First-principles data

crystal & symmetry & method & remark & K/G & longitudinal sound velocity v$_L$ [km s⁻¹] & sound velocity v$_T$ (shear mode) [km s⁻¹] & Debye sound velocity v$_D$ [km s⁻¹] & Debye temperature θ$_D$ [K] & minimum lattice thermal conductivity [W/m·K] \\
\hline
Y2Te3 & Fddd & r2SCAN+rVV10 & - & 1.52 & 3.51 & 2.08 & 2.30 & 211 & 0.40 \\
monoclinic BaSrSb$_2$As$_2$ & No. 6 & r2SCAN+rVV10 & metallic, and in good metals electrons carry most of the heat & 1.71 & 3.57 & 2.05 & 2.27 & 217 & 0.44 \\